Simulation summary

PET-OMAD-S (machine-learned potential) gives a neutral Ag interstitial in Ag2ClBr (R-3m) (under -1.5% of biaxial strain in the (0001) plane ({111} on the underlying cubic axes), 28-atom cell, from the pure elements) a ΔEf of 1.31 eV.

PBE gives Zr substituting for Hf (ZrHf) (4-fold site) in Hf3Ge2 (P4/mbm) (16.7% Zr) an electronic density of states near the Fermi level (within about 0.4 eV) of 0.638 states/eV per atom.

PBEsol predicts that a neutral Ba vacancy in BaMnO3 (Pm-3m) (40-atom cell) has a mean outward displacement of first-shell atoms from the defect site of 0.016 Å and a maximum change in position of a host atom of 0.091 Å.

r²SCAN gives 3R-MoSSe (R3m) (remark: doubtful: it includes the strain energy of another functional's geometry) a formation energy per atom of -0.86 eV atom⁻¹.